Computed values

formula  symmetry  system  functional  remark  result
Al1 As8 Ga7  F-43m  Cd on the Al site (Cd(Al)), chemically ordered alloy, growth conditions giving the lowest formation energy, Δμ(Cd) = -0.23 eV, Δμ(Al) = -1.15 eV with respect to elemental Cd and Al  r²SCAN with HSE06 band edges  not checked against measurements  formation energy at the VBM for charge state -1 1.07 eV; formation energy (EF = Eg/2) 0.33 eV
rhombohedral LaAlO3  R-3c  C on the La site (C(La)), under the most favourable growth conditions for the dopant, Δμ_C = 0 eV and Δμ_La = -6.12 eV relative to the elemental phases  r²SCAN with HSE06 band edges  an unsure finite-size correction; not checked against measurements  formation energy at the VBM for charge state -3 17.62 eV
zinc-blende CdS  F-43m  Bi on Cd's site, in the growth that favours it most, with chemical potentials relative to the elements of 0 eV for Bi and -0.91 eV for Cd  r²SCAN with HSE06 band edges  not checked against measurements  formation energy at the VBM for charge state +2 -0.66 eV; formation energy at the VBM for charge state +1 -0.70 eV; formation energy (EF = Eg/2) 0.36 eV
MgAl2O4 spinel  Fd-3m  Pt on Mg's site, in the growth that favours it most, with chemical potentials relative to the elements of 0 eV for Pt and -5.14 eV for Mg  r²SCAN with HSE06 band edges  not checked against measurements  formation energy at the VBM for charge state +2 -0.66 eV; formation energy at the VBM for charge state +1 0.54 eV; formation energy at the VBM for charge state 0 3.65 eV; formation energy at the VBM for charge state -1 8.20 eV; formation energy at the VBM for charge state -2 13.15 eV; formation energy (EF = Eg/2) 3.65 eV